Computed values

- beta-Si3N4 in P63/m, Zn on Si's site, charge 0, spin 1, about Cs symmetry, nucleus: N with 3 Si at 1.73 to 1.76 Å, 2.84 Å from the atom with the most spin, mean of 2 alike: r2SCAN on HSE06 geometries (remark: in a test radical the isotropic part was over 25% off the all-electron value) ¹⁴N Fermi contact hyperfine constant 3.40 MHz, ¹⁴N dipolar HFCC A_dip (A∥ = A_iso + 2A_dip) 2.41 MHz